First-principles data

* single Sn adatom on diamond(111):H with every top C atom bearing one H: DFT-PBEsol (remark: the same calculation in r2SCAN+rVV10 missed its lab check on metal adatoms) energy change on adsorbing an isolated atom on the surface (negative if bound) -0.401 eV
* reaction Ru(Me-amd)2(CO)2* → Ru(CH3NC(CH3)NCH2)(Me-amd)(CO)2* + H* on Ru(10-15) precovered with 10.6 B per nm², 1.69 nm² cell, Me-amd: N,N'-dimethylacetamidinate: rev-vdW-DF2 (remark: the barrier may be far too high, as the path may not begin at the reactant's lowest pose; the surface itself rearranges; the search may have missed a lower arrangement of the layer) C-H bond length in the transition state (breaking bond) 1.71 Å, ν_imag of the transition state (magnitude, slab frozen) 247 cm-1, net Bader charge on the adsorbate in the activated complex -0.27 e, zero-point energy contribution to the forward activation barrier -0.14 eV